According to r²SCAN, AgF6K2Na (Fm-3m) (on the lattice of K2NaCuF6) (remark: doubtful: a missing or small moment may come from starting with too little spin, or none) has a D(E) averaged from about 0.2 eV below to about 0.2 eV above E_F of 0.880 states/eV per atom.
At the PBEsol level, Cr2Sn (I4/mmm) shows a D(E) averaged from about 0.2 eV below to about 0.2 eV above E_F of 0.838 states/eV per atom, a mean Fermi velocity ⟨v_F⟩ of 3.219 10⁵ m/s, a G_VRH of 89.12 GPa, a modulus of elasticity (Hill average) of 231.6 GPa, an elastic tensor component C11 of 317.7 GPa and an elastic tensor component C12 of 111.3 GPa.
At the LAK level, CaF2-type Al2Pt (-1.2% uniaxial strain along [001]) shows a D(E) averaged from about 0.2 eV below to about 0.2 eV above E_F of 0.378 states/eV per atom, a mean Fermi velocity ⟨v_F⟩ of 10.37 10⁵ m/s, an E(ε) − E(0) of 0.780 meV atom⁻¹ and a uniaxial stress (tension positive) of -1.188 GPa.
In the lab, Ni2Si (Pnma) shows a plasma energy of 2.4 eV (optical). According to PBEsol, Ni2Si (Pmmn) has a D(E) averaged from about 0.2 eV below to about 0.2 eV above E_F of 0.421 states/eV per atom, a Drude plasma energy ħω_p averaged over directions of 4.269 eV and a direction-averaged ρλ of 12.66 10⁻¹⁶ Ω m².